At the r2SCAN+rVV10 level, Hf(NMe2)4 adsorbed on hydroxylated monoclinic HfO2(001), with 7.6 bridging OH per nm² (not dissociated, surface concentration 0.95E14 cm-2) (remark: not checked against measurements; at best metastable, as a reacted form is lower in r2SCAN+rVV10) shows an adsorption energy (negative if bound) of -2.41 eV.
According to r2SCAN+rVV10, AlMe2F adsorbed on α-cristobalite SiO2(101) with 4.9 single silanols per nm² (not dissociated, surface concentration 0.61E14 cm-2) (remark: this method missed its lab check; counts from the monomer, though the vapour can be largely dimers) has an adsorption energy (negative if bound) of -1.60 eV.
At the RPBE-D3//r2SCAN+rVV10 level, WF6 adsorbed on OH-terminated amorphous Al2O3 (7.2 OH nm⁻²) (not dissociated, surface concentration 0.90E14 cm-2) (remark: not checked against measurements; one small patch, and a learned potential made the glass; the surface is metastable, as it has a lower form; a bond of the surface opens) shows an adsorption energy (negative if bound) of -0.85 eV.
At the RPBE-D3//r2SCAN+rVV10 level, CHF3 adsorbed on Si(100)-(2×1), with one H on each dimer atom (coverage 0.85 per nm², intact) (remark: not checked against measurements) shows an adsorption energy (negative if bound) of -0.10 eV.
According to RPBE-D3//r2SCAN+rVV10, MeOH adsorbed on chlorinated rutile TiO2(110), with 2.6 terminal Cl and 2.6 bridging Cl per nm² (not dissociated, surface concentration 0.87E14 cm-2) (remark: not checked against measurements; depends on the slab's thickness) has an adsorption energy (negative if bound) of -1.14 eV.
According to optB88-vdW//rev-vdW-DF2, Mo(C6H6)2 on NH-precovered Mo(110) (9.1 NH/nm²) (A = 1.75 nm²) (remark: the same calculation in rev-vdW-DF2 missed its lab check on clean surfaces; the layer rearranges into a higher form than its reference, and a lower one may exist) has an adsorption energy (negative if bound) of -1.13 eV and a change in adsorption energy from the clean surface (positive if weaker) of 0.75 eV.